DFT results

MnZnSb (P21/m, monoclinic) by DFT-r2SCAN -> maximum local moment m_max 3.69 μB, saturation magnetization 0.00 T, abs(P(EF)) 0.00 %, energy of the lowest non-ferromagnetic order relative to the ferromagnetic state -20 meV per magnetic atom